First-principles data

At the PBE0-D3(BJ)/SMD//B3LYP-D4 level, the H2PO4⁻-assisted reaction Si(OSiH3)(OH)2-OSiH3 + H2O (aq, Si-O cleavage, SiO2 cluster model) (with 3 extra explicit water molecules and 1 M etchant, via an associative route other than the lowest route identified) (remark: this method missed its lab check) shows a ΔG‡(25 °C, largest rise from reactants or any earlier minimum) of 63.5 kJ mol⁻¹.
According to ωB97M-V/SMD//B3LYP-D4, the aqueous cleavage of the In-O bond of In(OH)2(H2O)-OZn(OH)(H2O)2 (a cluster model of an oxide of In, Ga, Zn or Sn, such as IGZO or ITO) by F⁻ (+3 explicit H₂O, c(etchant) = 1 mol/L, metal first coordinates the entering group, alternative to the most favorable path found) (remark: this method missed its lab check; rough, as a constrained structure stands in for a saddle; the metal has fewer neighbors than in many solids, so may react far more easily than its film; the metal may hold too few waters; ωB97M-V's barriers on metals are below measured ones; forms with a further bridge, which can be much lower, were left out) has a ΔG‡(25 °C, largest rise from reactants or any earlier minimum) of 45.5 kJ mol⁻¹.
According to PBE0-D3(BJ)/SMD//B3LYP-D4, Sn–O scission by 2 HF(aq) in the Sn(OH)3-OSn(OH)3 cluster representing SnO2 (via initial addition of the incoming ligand to the metal, 1 M etchant as a preformed complex, 3 added explicit waters) (remark: this method missed its lab check; the metal has fewer neighbors than in many solids, so may react far more easily than its film; the metal may hold too few waters; ωB97M-V's barriers on metals are below measured ones; forms with a further bridge, which can be much lower, were left out) has a ΔG‡(25 °C, largest rise from reactants or any earlier minimum) of 63.7 kJ mol⁻¹ and a log₁₀(k_TST/s⁻¹) per bond (25 °C, [preassociated etchant] = 1 M) of 1.6.
According to ωB97M-V/SMD//B3LYP-D4, the aqueous cleavage of the Si-N bond of Si(NHSiH3)2F-NHSiH3 (a cluster model of silicon nitride) by OH⁻ (3 further explicit waters, etchant at 1 mol/L, associative path) (remark: this method missed its lab check; ωB97M-V's Si-N barriers are far below those from measured etch rates) has a ΔG‡(25 °C, largest rise from reactants or any earlier minimum) of 50.1 kJ mol⁻¹, a log10 k (Eyring, per bond, k in s⁻¹, 25 °C, 1 M etchant) of 4.0 and a per-bond log_10(k_TST/L mol⁻¹ s⁻¹) at 25 °C in the dilute limit of 4.0.
At the PBE0-D3(BJ)/SMD//B3LYP-D4 level, water-induced Si–Si bond scission in the Si(SiH3)2(OH)-SiH3 cluster model of silicon in aqueous solution (associative mechanism in pure water, 2 extra explicit H2O, alternative to the lowest-energy path found) (remark: this method missed its lab check) shows a ΔG‡(25 °C, largest rise from reactants or any earlier minimum) of 118.2 kJ mol⁻¹.
According to LC-ωPBE-D3(BJ)/SMD//B3LYP-D4, the aqueous cleavage of the Si-O bond of SiH(SiH3)2-OH (a cluster model of silicon) by F⁻ (3 additional explicit water molecules, 1 M etchant, associative mechanism) (remark: this method missed its lab check) has a ΔG‡(25 °C, largest rise from reactants or any earlier minimum) of 89.4 kJ mol⁻¹ and a log10 k (Eyring, per bond, k in s⁻¹, 25 °C, 1 M etchant) of -2.9.
At the ωB97M-V/C-PCM//B3LYP-D4 level, HF-promoted aqueous Ge-Ge hydrolysis in germanium modeled as the GeH2(GeH3)-GeH3 cluster (with 3 extra water molecules treated explicitly, 1 mol L⁻¹ etchant, direct pathway involving no adduct) (remark: this method missed its lab check; ωB97M-V's barriers for Ge and SiGe are far above those from measured etch rates) shows a ΔG‡(25 °C, largest rise from reactants or any earlier minimum) of 182.4 kJ mol⁻¹ and a log10 k (Eyring, per bond, k in s⁻¹, 25 °C, 1 M etchant) of -19.2.
At the PBE0-D3(BJ)/SMD//B3LYP-D4 level, the aqueous cleavage of the Si-O bond of SiF-O at a corner of the cage Si4O6, whose other corners bear H (a cluster model of SiO2) by HF with H3O⁺ (3 further explicit waters, etchant at 1 mol/L, its parts already together, associative path) (remark: this method missed its lab check) shows a ΔG‡(25 °C, largest rise from reactants or any earlier minimum) of 49.2 kJ mol⁻¹ and a log₁₀(k_TST/s⁻¹) per bond (25 °C, [preassociated etchant] = 1 M) of 4.2.